| Crystal | System | Method | Remark | net GPC (Si, 400 °C) [atoms/nm²] | net GPC (Zr, 400 °C) [atoms/nm²] |
|---|---|---|---|---|---|
| thermal ALD of ZrSi2 on Si-terminated ZrSi2(021) (axes c < a < b) from Zr(CH3)2Cp2, then SiHCl3, then H2 | doses: 10 Pa for 2 s then 100 Pa for 10 s then 100 Pa for 10 s, with 5 s purges | a mean-field microkinetic model on RPBE//rev-vdW-DF2 (worse than guessing on published processes) | this model missed its lab check; the model has no sink for the precursor's carbon, so any that stays limits growth; some by-products' volatility is assumed; saturation is unsure, as dense layers rebuild the surface; no growth of ZrSi2; that may be false, as this functional puts deposition too far uphill | 0.00 | 0.00 |